With DFT-r2SCAN, we obtain for interstitial H at the Σ9 (114)[1-10] symmetric tilt grain boundary in bcc Mo (one H atom per 0.21 nm² of boundary, pulled along its normal at 0 K with the lateral lattice held, 36-site bicrystal 4.5 Å across at its narrowest with boundaries 14 Å apart, strain counted from the clean bicrystal's length) a distance between the H-Mo neighbours that the load stretches most (at the highest stress) of 3.24 Å, a radius of the largest void, to the nearest nucleus (at the highest stress) of 2.5 Å and a largest lateral slip between neighbouring atoms (at the highest stress) of 0.4 Å.